Simulation summary

* beta-silicon nitride, vacancy on the N sublattice (V(N)), N site type: 3 × Si at mean 1.73 Å, spin polarization 0 μB at q = +1 and 1 μB at q = 0: HISS (remark: such values missed their lab check) emission FWHM at 0 K for electron capture in charge state +1 0.60 eV, free-to-bound emission linewidth at 0 K (hole capture in charge state 0) 0.55 eV
* baddeleyite-type hafnium oxide, H–Zr defect pair (H(i)–Zr(Hf)), μ_tot(q = 0) = 1 μB, μ_tot(q = -1) = 0 μB, q = 0 in a metastable atomic configuration: HISS (remark: one charge is never the lowest (negative U); one vibration describes it poorly; the host also self-traps holes; such values missed their lab check) free-to-bound emission linewidth at 0 K (hole capture in charge state -1) 0.62 eV